L12 YPd3 in Pm-3m by MS1 -> N(E) within ~0.2 eV of EF 0.610 states/eV per atom, Fermi velocity averaged over the Fermi surface 4.004 10⁵ m/s
Nb2Mo in I4/mmm, (100) surface, 8.0 Å film by r²SCAN -> N(E) within ~0.2 eV of EF 0.939 states/eV per atom
Au9Ti (010) in C2/m, film 6.0 angstroms in thickness by GGA-PBEsol -> N(E) within ~0.2 eV of EF 0.546 states/eV per atom
Pt5Rh5Nb2 (100) in C2/m, film 15.6 angstroms in thickness by GGA-PBEsol -> N(E) within ~0.2 eV of EF 1.035 states/eV per atom
Pd5Hf3 (110) in P4/mmm, film 9.6 angstroms in thickness by r2SCAN+D3(BJ)-ATM -> N(E) within ~0.2 eV of EF 0.589 states/eV per atom
Zr2PdNi2, (100) film, about 10 Å thick (on the ordered crystal's own axes) by HSE -> N(E) within ~0.2 eV of EF 0.482 states/eV per atom
Cu2PtCo (110) in P4mm, film 3.8 angstroms in thickness by HSE -> N(E) within ~0.2 eV of EF 0.288 states/eV per atom, largest local spin magnetic moment μ_spin 2.417 μB
Cr4Mo2V3 in P-3m1 by r²SCAN -> N(E) within ~0.2 eV of EF 0.524 states/eV per atom
SnHfS2Te2 in P2/m, atomically thin sheet, 2L by DFT-LDA -> N(E) within ~0.2 eV of EF 0.161 states/eV per atom
Mg3La2Pd2 in C2/m, (100) surface, 4.8 Å film by r²SCAN -> N(E) within ~0.2 eV of EF 0.922 states/eV per atom
ZnNiBe6 in R-3m by r2SCAN+rVV10 -> N(E) within ~0.2 eV of EF 0.182 states/eV per atom
L10 RhV (101), film 6.5 angstroms in thickness by WC -> N(E) within ~0.2 eV of EF 1.277 states/eV per atom
Nb3SiN (110) in Cmcm, film 6.3 angstroms in thickness by HSE -> N(E) within ~0.2 eV of EF 0.405 states/eV per atom
PdLaGeP (100) in P4/nmm, film 6.2 angstroms in thickness by vdW-DF-cx -> N(E) within ~0.2 eV of EF 0.568 states/eV per atom
GaSrSi (11-20) in P-6m2, film 4.2 angstroms in thickness by r²SCAN (remark: doubtful) -> N(E) within ~0.2 eV of EF 0.852 states/eV per atom
PbTe3 in P4/nmm by HSE12 -> N(E) within ~0.2 eV of EF 0.393 states/eV per atom